Simulation summary

formula	symmetry	system	functional	remark	result
clean Si(001)-2×1 at an in-plane strain of −3.0%	-	reaction Ge (adatom) + Si (top layer) → Ge (top layer) + Si (adatom) (an adatom's exchange into the top layer), 2.22 nm² slab cell	transition-state theory on RPBE//r²SCAN+rVV10	not checked against measurements; a spin crossing wasn't calculated; a structure isn't fully relaxed; its electronic state is in doubt	log10 k (k in s⁻¹) at 400 °C 3.8; log10 k (k in s⁻¹) at 600 °C 5.9; log10 k (k in s⁻¹) at 800 °C 7.3; log10 k (k in s⁻¹) at 1000 °C 8.2
second transition state in the aqueous cleavage of the In-P bond of In(OH)2(H2O)-PH2 (a cluster model of InP) by acid hydrolysis with H3O⁺	-	3 further explicit waters, etchant at 1 mol/L, hydrolysis; at this point: In-P breaks	ωB97M-V/SMD//B3LYP-D4	-	Wiberg bond order between the central In and the leaving P 0.12; intrinsic atomic orbital (IAO) charge on the In center 1.60 e; leaving P atom charge (IAO) 0.07 e
the gas-phase reaction SiHMe(OEt)2 + NH3 → SiMe(NH2)(OEt)2 + H2	-	-	transition-state theory on ωB97M(2)//PBE0-D3(BJ)	not checked against measurements; the barrier from the reactants' complex may be much higher	log10 of the pseudo-first-order rate coefficient (s⁻¹) at 200 °C under 100 Pa of the co-reactant -15.5; log10 of the pseudo-first-order rate coefficient (s⁻¹) at 300 °C under 100 Pa of the co-reactant -12.4; log10 of the pseudo-first-order rate coefficient (s⁻¹) at 400 °C under 100 Pa of the co-reactant -10.3
a-InGaZnO (In:Ga:Zn = 3:2:1)	-	In atom (neighbours O at 2.11, 2.12, 2.13 and 2.23 Å; nearest metal Ga at 3.09 Å; 1.96 Å from the defect) with the most spin in its sphere at an O vacancy (charge +1; the missing O was bonded to 1 In, 2 Ga and 1 Zn; nearest metals In at 2.0 Å, Ga at 2.0 Å, Zn at 2.5 Å, Ga at 2.5 Å and Ga at 3.5 Å)	LAK on r²SCAN geometries	not checked against measurements; a learned potential made the glass; the isotropic part lacks core polarization; this form is never the stable one in HSE06	Fermi contact term for ¹¹⁵In 1633 MHz; principal hyperfine parameter Aii of ¹¹⁵In (smallest in magnitude) 1549 MHz; ¹¹⁵In hyperfine interaction along the principal axis of second-strongest coupling 1550 MHz; largest-magnitude principal value of the ¹¹⁵In hyperfine tensor 1801 MHz
monoclinic zirconia	P21/c	hydrogen in an interstitial position complexed with hydrogen in an interstitial position (H_i–H_i), charge -1, spin 1/2, about C1 symmetry, nucleus: Zr with 7 O at 2.08 to 2.26 Å, 3.24 Å from the atom with the most spin	hybrid DFT (HSE06)	hardly checked against measurements for such a metal; this charge is never the stable one; much of the isotropic part may be the PAW potential's error; the isotropic part is numerically unsure by about 3 MHz; the orbital term is left out, and may be large; the isotropic part lacks core polarization	⁹¹Zr principal hyperfine coupling constant of smallest magnitude 11.7 MHz; ⁹¹Zr hyperfine interaction tensor eigenvalue of second-largest magnitude 25.3 MHz; ⁹¹Zr hyperfine interaction tensor eigenvalue of greatest magnitude 29.1 MHz
a 7-layer stack of BN in Ab Bc Ca Ab Bc Ca Ab stacking	-	sites lettered from the bottom, anions in capitals	rev-vdW-DF2	not checked against measurements	site-averaged electrostatic potential difference φ_2 − φ_1 (layers indexed bottom to top) 163.1 mV; site-averaged electrostatic potential difference φ_3 − φ_2 (layers indexed bottom to top) 143.6 mV; site-averaged electrostatic potential difference φ_4 − φ_3 (layers indexed bottom to top) 142.2 mV; site-averaged electrostatic potential difference φ_5 − φ_4 (layers indexed bottom to top) 141.9 mV; site-averaged electrostatic potential difference φ_6 − φ_5 (layers indexed bottom to top) 140.1 mV; site-averaged electrostatic potential difference φ_7 − φ_6 (layers indexed bottom to top) 108.0 mV
wurtzite gallium nitride	-	fluorine in an interstitial position complexed with hydrogen in an interstitial position (F_i–H_i), charge +1, spin 1/2, about C1 symmetry, nucleus: Ga with 4 N at 1.92 to 1.95 Å, 4.38 Å from the atom with the most spin	hybrid DFT (HSE06)	a lower, rearranged state exists	⁶⁹Ga nuclear quadrupole coupling eQV_zz/h 5.08 MHz; quadrupolar asymmetry parameter ηQ 0.74; site spin magnetisation (Voronoi-cell integration) 0.003 electrons; p-projected spin magnetization within the atom's PAW sphere 0.003 electrons; d contribution to the site's PAW-sphere spin magnetisation 0.001 electrons
[CeO(H2O)6]²⁺ complex in water	-	pentagonal bipyramidal, S = 0	B3LYP-D4/C-PCM with no outer waters	-	length of the O–H bond to the most positive H atom 0.971 Å; E_ZPE 374.8 kJ/mol; coordination number of Ce 7
B at the Σ5 (210)[001] symmetric tilt grain boundary in fcc Cu	-	1.17 solute atoms per nm²	DFT (r2SCAN)	this method missed its lab check	solute segregation energy from its most stable site in bulk Cu to the most favourable segregation site (negative for exothermic segregation) -1.61 eV
Al2O3 with an amorphous structure	-	reaction Al-O + H2S → Al-SH + H-O of one molecule with one Al-O bond, for one 1.77 Å Al–O bond chosen for its low-energy transition state, attacked Al coordinated by 4 O, leaving O by 3 Al, Al–O–Al angles 91° and 138° to that bond	r²SCAN+rVV10	a learned potential made the glass	ZPE correction to the energy of the reactant complex (relative to the isolated molecule and pristine glass) 0.13 eV
a-InGaZnO (In:Ga:Zn = 1:1:4)	-	O atom (bonded to 2 In and 1 Zn; 3.03 Å from the defect) at an O vacancy holding one H (charge +1; as H on metal; the missing O was bonded to 1 In, 1 Ga and 1 Zn; nearest metals In at 1.8 Å, Zn at 2.5 Å, Ga at 2.6 Å, In at 3.2 Å and Zn at 3.4 Å)	DFT (r2SCAN)	not checked against measurements; a learned potential made the glass; without the cell's charged background, about 0.2 eV higher per unit of positive charge; with the core hole its sign may differ	initial-state O 1s binding energy relative to the average for oxygen in the defect-free film -0.26 eV; initial-state O 1s core-level shift (CLS) from the same atom's binding energy in the pristine structure 0.22 eV
the gas-phase reaction SiF3Cl → SiF2Cl + F	-	-	a collision-limit estimate on CCSD(T)//PBE0-D3(BJ)	not checked against measurements	common logarithm of an upper bound on the high-pressure-limit rate constant in s⁻¹ at 200 °C -56.4; common logarithm of an upper bound on the high-pressure-limit rate constant in s⁻¹ at 300 °C -43.4; common logarithm of an upper bound on the high-pressure-limit rate constant in s⁻¹ at 400 °C -34.3
hexagonal cobalt	P63/mmc	C atoms dispersed at random in the lattice interstices, c = 3.1/100 per lattice site, FM starting guess	DFT (PBEsol)	-	density of states at the Fermi level 0.85 states/(eV atom)
Si(111), with one Cl on each top Si atom	-	etch step (*Si)3SiCl + HF(g) → (*Si)3SiF + HCl(g) (HF replacing Cl), 1.15 nm² cell	r²SCAN+rVV10	-	zero-point energy term ΔZPE in the reaction barrier from the adsorbed state -0.08 eV; change in zero-point energy from the separated reactants to the transition state -0.05 eV; ΔE_ZPE of adsorption into the pre-reaction state 0.03 eV; zero-point vibrational energy (ZPVE) correction to the reaction energy, with reactants and products at infinite separation -0.04 eV
single nickel atom substituted into the ruthenium lattice 3.0 Å beneath the (10-10) face	-	-	rev-vdW-DF2	this method missed its lab check on pure metals	substitution energy relative to bulk Ru and ferromagnetic bulk Ni 0.45 eV; E_seg (vs. equivalent site 4.6 Å deep, negative when this site is preferred) 0.13 eV
single K atom on freestanding 1T-HfSe2 monolayer with two Se vacancies at nearest sites on opposite faces	-	-	HSE06+rVV10 on r²SCAN+rVV10 geometries	the same calculation in r2SCAN+rVV10 missed its lab check; the empty opening is metastable	adsorption energy at the most stable site, relative to the isolated atom (positive = bound) 2.41 eV; transition-state energy for penetration relative to the free atom -0.09 eV; most favorable site energy, adatom on the perfect sheet as reference 0.15 eV; energy difference between the penetration transition state and an adatom on the pristine sheet, positive if the transition state is higher 2.47 eV
bare Mo(110)	-	reaction Hf(NEtMe)4 → Hf(NEtMe)3* + NEtMe* (Hf(NEtMe)4 = tetrakis(ethylmethylamido)hafnium), 1.12 nm² cell	r²SCAN+rVV10	an unconfirmed saddle; crowded by its periodic images	q_Bader of the reacting Mo atom at the transition state -0.02 e; q_Bader of the reacting Hf atom at the transition state 2.04 e; q_Bader of the reacting N atom at the transition state -1.19 e
GaEt3 adsorbed on a free monolayer of MoS2	-	associative (non-dissociative) adsorption at 0.72 nm⁻²	r²SCAN+rVV10	-	adsorbate charge state from Bader charge analysis (net charge, electron gain negative) -0.02 e; vacuum-level change caused by the adsorbate 0.01 eV
RhH(CO)2* + H* → Rh(CO)2* + H2* step on the (110) surface of RhAl with mixed Al/Rh termination	-	-	r²SCAN+rVV10//rev-vdW-DF2	the same calculation in rev-vdW-DF2 missed its lab check	Ea relative to separately adsorbed reactants 2.26 eV
initially bare bixbyite In2O3(111), after replacing 0.6 O per nm² by 2 F each	-	1.78 nm² cell	r²SCAN+rVV10	-	number of cleaved back bonds in the supercell 0.0
amorphous SiO2 with 4.1 OH per nm²	-	reaction OH* + benzotriazole → C6H4N3* + H2O, 1.45 nm² cell, gas at 10 Pa	transition-state theory on HSE06-D3(BJ)//r²SCAN+rVV10	not checked against measurements; one patch of a glass that a learned potential made; the slab has a lower form	Arrhenius-form activation energy for release of the gaseous product from the surface at 250 °C 0.45 eV; log10[k_des(product) (s⁻¹)] at 250 °C 10.9
bare NiSi(010), in the setting Pnma, whose b is the shortest axis	-	Br atom (bonded to Si, and to Ni of the surface) of intact adsorbed SiBr4, coverage 0.89 per nm²	r²SCAN on r²SCAN+rVV10 geometries	the thin slab distorts; the surface is metastable, as it has a lower form; at best metastable, as a reacted form is lower	ground-state partial charge on Br from Bader analysis -0.62 e; QTAIM charge of Br in the presence of the core hole, including the hole's charge -0.07 e; extra electrons in the adsorbate's Bader volumes with the core hole relative to the ground state (overestimate of charge transfer) 0.66
gaseous HfMeF2	-	name: difluoro(methyl)hafnium	binary-encounter-Bethe (BEB) theory on Hartree-Fock orbitals with an ωB97M-V threshold	not checked against measurements; Hartree-Fock's electronic state may differ from DFT's	electron-impact TICS at 8 eV 0.0455 Å²; electron-impact TICS at 10 eV 0.348 Å²; electron-impact TICS at 12 eV 0.686 Å²; electron-impact TICS at 15 eV 1.31 Å²; electron-impact TICS at 20 eV 2.94 Å²; electron-impact TICS at 30 eV 5.60 Å²
a-In-Zn-O (cation ratio In:Zn = 1:5)	-	Zn atom (bonded to 4 O; 3.45 Å from the defect) at interstitial H (charge -1; as H on metal; nearest metals Zn at 1.6 Å, Zn at 1.9 Å, Zn at 2.4 Å, Zn at 2.4 Å and Zn at 2.9 Å)	LAK on r²SCAN geometries	such values missed their lab check; a learned potential made the glass; usually not the lowest form at this charge; the sign means little, as η is near 1	⁶⁷Zn NQCC (C_Q) 9.9 MHz
bare TiN(100) surface	-	MoOCl4 adsorbed on a full inhibitor layer of bis(dimethylamino)dimethylsilane (bound by SiMe2(NMe2)2 → SiC4H12N* + C2H6N*; 1.1 per nm²), lateral cell area: 1.78 nm²	r²SCAN+rVV10	not checked against measurements	molecular ΔE_ads (negative for binding) -5.83 eV
wurtzite indium nitride	-	hydrogen in an interstitial position (H_i), q = +1, defect density 1×10²⁰ cm⁻³, without phonon-carrier scattering	r²SCAN + T-matrix and Boltzmann transport	this method missed its lab check on dopants that give free carriers; the defect's scattering is probably a little low; rough, as an atom is too loosely held to be harmonic	average defect scattering rate of 0.5 THz phonons from the force-constant difference alone 0.014 ns⁻¹; average defect scattering rate of 1 THz phonons from the force-constant difference alone 0.27 ns⁻¹; average defect scattering rate of 1.5 THz phonons from the force-constant difference alone 2.3 ns⁻¹; average defect scattering rate of 2 THz phonons from the force-constant difference alone 21 ns⁻¹; average defect scattering rate of 3 THz phonons from the force-constant difference alone 42 ns⁻¹; average defect scattering rate of 4 THz phonons from the force-constant difference alone 30 ns⁻¹
isolated slab with 5 metal-atom layers built from bulk P21/c Hf0.5Zr0.5O2 in the (111) orientation	-	alternating Hf/Zr layers, 1 substitution(s) of 2 Cl for one O per 49 Å² cell on each side	r²SCAN+rVV10	not checked against measurements	average Bader charge on the cations of cation plane 1, counting inwards from the surface (mean of the two sides) 2.63 e; average Bader charge on the cations of cation plane 2, counting inwards from the surface (mean of the two sides) 2.66 e; average Bader charge on the cations of cation plane 3, counting inwards from the surface (mean of the two sides) 2.66 e
an extra O atom in amorphous Ta36Si14N50	-	mean over cells, without zero-point energy	PBEsol on rescaled r²SCAN geometries	not checked against measurements; one hop may have a higher saddle; the chain of hops may not join up in DFT; the glass itself settled at a site, which makes this unsure; a cell of the glass isn't fully settled; leaves out a cell with no converged saddle; for H in metallic glasses such barriers are mostly above the measured ones; a learned potential made the glass	activation energy of the diffusion coefficient 2.59 eV
baddeleyite-type hafnium oxide	-	osmium-for-hafnium substitution (OsHf), total spin moment of 1 μB in the +3 charge state and 2 μB in the +2 charge state	HISS + one-dimensional multiphonon theory with HSE06 coupling	the host also self-traps holes; the repulsion is overstated; such values missed their lab check badly, and real capture can be far faster	σp (direct multiphonon, 300 K, q = +2) 2.1e-23 cm²
intermediate in the aqueous cleavage of the Si-O bond of Si(CH3)2(OSi(CH3)3)-OSi(CH3)3 by OH⁻	-	3 further explicit waters, etchant at 1 mol/L, associative path; at this point: adduct	B3LYP-D4/C-PCM	-	distance between the central Si and the leaving O 1.818 Å
fcc iridium bicrystal with a Σ3 (112) symmetric tilt boundary, common axis [1-10]	-	-	DFT (PBEsol)	the same calculation in r2SCAN missed its lab check	grain boundary energy 1.089 J m⁻²
boron-doped wurtzite GaN (16.7% of cation sites)	-	(0001) film, εxx = εyy = -1%, single SQS cell (Ga40B8N48)	r²SCAN+rVV10	-	cell volume normalised by the number of cation sites 20.26 Å^3; axial ratio 1.666; internal parameter u averaged over the cell 0.3764; average in-plane stress (positive = tensile, negative = compressive) -5.2 GPa